Computed values

1. near-interface O_i at the GaN(0001)/Al₂SiO₅ interface, depth 4.6 Å in a-Al₂SiO₅ from interface 2 (N-face GaN (000-1) against Al₂SiO₅), coordinated by 2 Al and 1 O at q = 0, by 2 Al at q = -2: HISS (remark: one site in one model; shallow levels aren't counted; includes a wider rearrangement of the stack; the defect moves or rebonds away from this site; its depth differs with its charge) stable charge with the Fermi level at the VBM of GaN 0.00 e, stable charge with the Fermi level at the CBM of GaN -2 e
2. amorphous In-Zn oxide (In:Zn = 2:1), O atom (bonded to 2 In and 1 Zn at 2.03 to 2.13 Å), defect-free, quenched sample 8: DFT-r2SCAN (remark: such values missed their lab check; a learned potential made the glass) quadrupole coupling C_Q of ¹⁷O -4.47 MHz, field-gradient asymmetry η 0.78
3. amorphous GaZnO_x (Ga/Zn = 1/2), O atom (bonded to 3 Ga; 2.31 Å from the defect) at an O vacancy (charge 0; the missing O was bonded to 2 Ga and 1 Zn; nearest metals Zn at 1.5 Å, Ga at 1.9 Å, Ga at 2.4 Å, Ga at 2.9 Å and Zn at 3.2 Å): DFT-r2SCAN (remark: such values missed their lab check; a learned potential made the glass; includes a lasting rearrangement of the glass) quadrupole coupling C_Q of ¹⁷O 5.52 MHz, field-gradient asymmetry η 0.05
4. bixbyite diindium trioxide, Ga incorporated on the In sublattice paired with Mo incorporated on the In sublattice, charge +1, spin 1, on the In site with 6 O at a mean 2.18 Å and the In site with 6 O at a mean 2.19 Å, about C1 symmetry, nucleus: O with 1 Mo at 2.00 Å, 1 Ga at 2.24 Å and 2 In at 2.24 to 2.27 Å, 2.0 Å from the atom with the most spin: DFT-HSE06 (remark: the sign means little, as η is near 1) quadrupole coupling eQVzz/h of ¹⁷O 2.63 MHz, field-gradient asymmetry η 0.97
5. (101) surface of α-cristobalite SiO₂ with 4.9 Q³ silanols/nm², band of the torsion of OH bonded to Si (one mode per cell) at the reacting site after the step Hf-O-H* + ZnEt2 → Hf-O-ZnEt* + C2H6 (earlier: HfCl4 binds at O-H and loses Cl as HCl, then H2O replaces the grafted group's Cl with OH, releasing HCl (three times)), cell area 1.6 nm²: DFT-PBEsol (remark: not checked against measurements; another conformer than in r2SCAN+rVV10; the product may have lower forms; rough, from few k-points) infrared intensity (per cell, summed over both in-plane directions) 8.2 km/mol
6. 4H-carborundum [P6₃mc, #186], Mg incorporated on the Si sublattice paired with vanadium incorporated on the Si sublattice, 4H polytype, charge +1, Cs symmetry, local vibrational mode: the 3rd highest of 4, mostly of atoms other than the defect's Mg, in a phonon gap: HSE06 at r²SCAN's lattice (remark: its lab check passed, but had no case like this) harmonic wavenumber 653 cm-1
7. β-trisilicon tetranitride, Si antisite on the N site paired with Ti incorporated on the Si sublattice, charge-state-specific ground-state geometry: DFT-HSE06 (remark: the spin is unsure; not checked against measurements) relaxation volume (charge +2, Fermi level at the valence band top) 3.0 Å³, relaxation volume (charge +2, Fermi level at the conduction band bottom) 7.5 Å³
8. Ta-doped rutile GeO₂ (P42/mnm) with 4.17% of the Ge sites substituted (1.5×10²¹ cm⁻³), periodically doped with neutral impurities, r2SCAN cell parameters from before doping, excluding SOC: DFT-r2SCAN (remark: not checked against measurements; dopant states pin the Fermi level, so the carrier count is an estimate) Fermi level above the conduction band edge (undoped host with as many electrons in rigid bands) 0.377 eV, density of states at the Fermi level (undoped host with as many electrons in rigid bands) 7.2e+20 per eV per cm³